PET-OMat-S (machine-learned potential) gives Mg2ScTa in Pmm2 (+2.4% biaxial strain in the (001) plane, other dimensions held) an energy relative to the unstrained cell of 11.30 meV/atom and a mean in-plane stress, positive in tension of 3.395 GPa. PET-OMat-S (machine-learned potential) gives NbW3CrN5 in P3m1 (-0.5% biaxial strain in the (0001) plane) an energy relative to the unstrained cell of 0.914 meV/atom and a mean in-plane stress, positive in tension of -2.886 GPa. PET-OMat-S+D3(BJ) (machine-learned potential) predicts that K₂NiAs₂ in Cmcm (under biaxial strain of +2.4% in the (100) plane, other dimensions fixed) has an energy relative to the unstrained cell of 6.827 meV/atom and a mean in-plane stress, positive in tension of 1.206 GPa. PET-OMat-S (machine-learned potential) gives Sr2NiMoO6 in Fm-3m (-1% biaxial strain in the (001) plane) an energy relative to the unstrained cell of 2.037 meV/atom and a mean in-plane stress, positive in tension of -2.596 GPa. r2SCAN gives Ti₂VWSi₈ in C222 (ε_biax = -2% in the (001) plane) (remark: doubtful) an energy relative to the unstrained cell of 15.32 meV/atom. PBEsol gives Cd₅ZnP₂BiAs in Amm2 (ε_biax = -1.5% in the (001) plane) an energy relative to the unstrained cell of 2.337 meV/atom and a mean in-plane stress, positive in tension of -0.978 GPa. SevenNet-l3i5 (machine-learned potential) gives ZrNbN₂ in P4/mmm (ε_biax = -2.4% in the (110) plane) an energy relative to the unstrained cell of 24.83 meV/atom and a mean in-plane stress, positive in tension of -15.14 GPa. PET-OMat-S (machine-learned potential) gives InFeO₃ in P6₃/mmc (applied [0001]–[11-20] shear of +1.8%) an energy relative to the unstrained cell of 0.975 meV/atom and a shear stress of 1.421 GPa.